DFT results

LiSi2BO6 in I-42d
functional: r²SCAN
formation energy: -2.8 eV/atom

cubic silicon ditelluride (SiTe<sub>2</sub>) in No. 217, (211) surface
functional: r²SCAN
remark: perhaps lowered by a distortion
surface energy: 0.3 J/m2

tetragonal Cd<sub>14</sub>GeTe<sub>16</sub>(001) slab in No. 121
functional: r2SCAN+rVV10
surface energy: 0.4 J/m2

rhombohedral Ca<sub>3</sub>Zn<sub>2</sub>As<sub>2</sub>Se<sub>2</sub> in No. 166
functional: r2SCAN+rVV10
shear modulus: 39 GPa
Young's modulus: 97 GPa

triclinic chromium titanium oxide (Cr<sub>2</sub>TiO<sub>5</sub>) in No. 2
functional: r2SCAN+U
bulk modulus: 206 GPa

trigonal titanium silver carbide (Ti<sub>2</sub>AgC) in No. 164
functional: GGA-PBEsol
theoretical band gap: 0.0 eV

CuGe7V16O48 in P-1
functional: r2SCAN+U
bulk modulus: 138 GPa

orthorhombic manganese titanium oxide (MnTi<sub>2</sub>O<sub>5</sub>) in No. 55
functional: r²SCAN
formation energy: -2.9 eV/atom